Simulation summary

| Crystal | Symmetry | Theory | Formation energy [eV per atom] |
|---|---|---|---|
| ordered PbZr0.75Ti0.25O3 | Cm | MACE-MPA-0 (machine-learned potential) | -2.56 |
| Hf3Co2Si3 | Cmcm | r²SCAN | -0.82 |